Within DFT (PBEsol), substitutional Ti–V_Ru pair diffusion along the Σ3 (112)[1-10] symmetric tilt grain boundary in CsCl-type RuAl (remark: not checked against measurements; the defect's lowest form includes an antisite, and might come apart; not relaxed in its magnetic state) is found to have a segregation energy from the same defect in bulk RuAl (negative if bound) of -0.91 eV.